bare monoclinic HfO2(-111), C atom (bonded to 3 H and C; one of 3 alike) of intact adsorbed dicobalt hexacarbonyl tert-butylacetylene, coverage 0.76 per nm²
functional: HSE06 ΔSCF on r2SCAN+rVV10 geometries
remark: not checked against measurements; at best metastable, as a reacted form is lower
core-level C 1s binding-energy shift (relative to C bonded to 3 H and C in gaseous CCTBA): -0.96 eV

(2×1) Si(100) with one hydrogen atom chemisorbed on each atom of the surface dimers, etch step Br2(g) → Br (on a further Si) + Br (on a further Si), with the surface's Si-Si parted, and Si-H formed (the first reaction of Br2 near the Si-Si back bond of (*Si)SiBr3; once the site has reacted with 2 HBr), cell area 1.18 nm²
functional: r2SCAN+rVV10
remark: this method missed its lab check on barriers; another bond may react more easily
activation energy from the adsorbed state: 1.10 eV
saddle-point energy relative to the separated-reactant asymptote: 0.73 eV
reverse activation energy: 1.47 eV
overall activation energy (maximum energy increase from any state to any subsequent state): 1.10 eV

free-standing HfO2 slab (parent phase: polar orthorhombic Pca21, orientation: (010), cation layers: 6), polar axis c, 2×1 cell, bare, doped with 1 La for Hf and 1 interstitial H per 53 Å² cell, dopants in the outermost cation layer at the face with the higher vacuum level before doping
functional: r2SCAN on r2SCAN+rVV10 geometries
remark: not checked against measurements
E_sol (from H2O and hexagonal La2O3, releasing m-HfO2): -2.354 eV per La
vacuum-level step of the doped film minus that of the undoped film (each as the originally higher-level face minus the other): -1.95 eV

Al(CH3)3 adsorbed on Al-terminated θ-CuAl2(001) precovered with 6.8 I per nm², 1.46 nm² cell
functional: rev-vdW-DF2
remark: this method missed its lab check on clean surfaces; the surface itself rearranges
chemisorption or physisorption energy (negative if bound): -0.49 eV